First-principles data

r2SCAN run on MoYC₂ (Pnma, No. 62), dilute Al impurity (remark: it replaces Mo; with a chemical potential of -0.32 eV for the replaced atom) finished: heat of solution from its element = 1.00 eV
r2SCAN+rVV10 with HSE06 band edges run on CdZnTe2 (R3m), Te on Zn's site, in the growth that favours it most finished: formation energy with Fermi level in mid gap = 1.54 eV
r2SCAN run on (111̄)-oriented Ag₄P₂S₇ surface (C2/c, No. 15), top layer Ag, then S, from the bulk band edges finished: ionization potential = 5.54 eV
HSE06 run on (101̄)-oriented SrBaSiS₄ surface (P2₁/m, No. 11), top layer Sr, then S, from the bulk band edges finished: ionization potential = 5.08 eV
r2SCAN+rVV10 run on ordered W₀.₇₅Mo₀.₂₅S₂ (P6̄m2, No. 187) finished: energy of formation = -0.94 eV per atom
r2SCAN+rVV10 run on VO(S2O7)(SO4) (P-1), (010) surface, ending in O over 4 O, from the bulk band edges finished: electron affinity = 8.63 eV
r2SCAN+rVV10 run on (001)-oriented Bi₂Ba₅P surface (C2/c, No. 15), top layer Ba, then Ba and BaBi and, on the other side, top layer Ba, then BaBi finished: mean surface energy = 0.54 J/m², mean tensile surface stress averaged over directions = 0.2 N/m
HSE06 run on Bi₄Cu₃La₃ (I4̄3d, No. 220), Zr_La finished: transition level above valence band (+1/0) = 0.54 eV, transition level below conduction band (+1/0) = 0.00 eV
DD-RSH-CAM run on Bi₆HfO₁₆P₂ (C2, No. 5), Hᵢ finished: transition level above valence band (+1/-1) = 4.46 eV, transition level below conduction band (+1/-1) = 0.51 eV
r2SCAN run on (001)-oriented RhEuGe₃ surface (I4mm, No. 107), top layer Eu, then Ge and, on the other side, top layer Rh, then 2 Ge finished: mean surface energy = 1.30 J/m², mean tensile surface stress averaged over directions = 0.9 N/m
r2SCAN+rVV10 with HSE06 band edges run on TiCuPSe₅ (P1̄, No. 2), Cuᵢ finished: unpaired electrons (charge +1) = 0.00, unpaired electrons (charge 0) = 1
r2SCAN+rVV10 with HSE06 band edges run on ordered SrSe₀.₂S₀.₈ (C2/m, No. 12), La_Sr, lattice site 2a (0 0 0), growth environment most favourable for its incorporation (remark: further charges may be stable) finished: formation energy with Fermi level at valence band top (charge +1) = -2.55 eV, formation energy with Fermi level at valence band top (charge 0) = 0.69 eV
PBE0 run on β-Si₃N₄, (Si_N–Oᵢ) defect complex (remark: Si_N–O_i(+3) can rearrange into a lower defect; the host may rearrange around Si_N–O_i(+3); Si_N–O_i can rearrange into a lower defect) finished: binding energy (positive if they attract) (Si_N(+2) + O_i(+1) → Si_N–O_i(+3)) = 4.66 eV
DD-RSH-CAM run on Bi₂BaB₄O₁₀ (P2₁/c, No. 14), v_Ba finished: transition level above valence band (+2/-2) = 1.70 eV, transition level below conduction band (+2/-2) = 4.18 eV
r2SCAN run on V₃Te₄ (C2/m, No. 12), neutral Va_V, 2a site (0, 0, 0), V-rich conditions finished: defect formation energy = 1.06 eV
r2SCAN run on (010)-oriented Al₂GaP₃ surface (Cc, No. 9), top layer GaAlP₂, then Al₂P₂ finished: outer atoms move out from slab middle (P) = 0.16 Å, outer atoms move out from slab middle (Al) = -0.44 Å, outer atoms move out from slab middle (Ga) = -0.44 Å